Simulation summary

formula; case; method; remark; initial-state In 1s core-level shift (CLS) from the mean In binding energy in the defect-free film [eV]; In 1s binding energy shift without final-state effects, relative to the same atom in the absence of the defect [eV]
amorphous InGaZnO4; "In atom (bonded to 5 O; to 6 O without the defect; 2.23 Å from the defect) at an O vacancy (charge +2; the missing O was bonded to 2 In and 1 Zn; nearest metals In at 2.2 Å, Ga at 2.4 Å, Zn at 2.7 Å, Ga at 3.0 Å and In at 3.0 Å)"; r2SCAN; "not checked against measurements; a learned potential made the glass; without the cell's charged background, about 0.2 eV higher per unit of positive charge; with the core hole its sign may differ"; -0.06; -0.08
amorphous In2O3; "In atom (bonded to 5 O; to 6 O without the defect; 2.74 Å from the defect) at interstitial H (charge -1; as a hydroxyl; nearest metals In at 2.6 Å, In at 2.7 Å, In at 2.7 Å, In at 3.2 Å and In at 3.2 Å)"; r2SCAN; "not checked against measurements; a learned potential made the glass; it may ionize in a larger cell; metals trap two of the electrons, and in HSE06 such forms are almost never as stable as charge +1; includes a lasting rearrangement of the glass; without the cell's charged background, about 0.2 eV higher per unit of positive charge; with the core hole its sign may differ"; 0.58; 0.49
amorphous In-Ga-Zn oxide (In:Ga:Zn = 2:1:1); "In atom (bonded to 5 O; 3.36 Å from the defect) at interstitial H (charge +1; as a hydroxyl; nearest metals Ga at 2.3 Å, In at 2.4 Å, Ga at 2.5 Å, Ga at 2.8 Å and In at 3.0 Å)"; r2SCAN; "not checked against measurements; a learned potential made the glass; without the cell's charged background, about 0.2 eV higher per unit of positive charge; with the core hole its sign may differ"; 0.10; 0.08